V2AgAl (P4/nmm) was studied in DFT (r2SCAN), where its magnetic moment equals 0.0 μB per atom. Within DFT (r2SCAN), Ra3Bi2O6 (Cmcm) (no spin) is found to have a density of 8.82 g/cm³ and a cohesive energy of 4.45 eV/atom.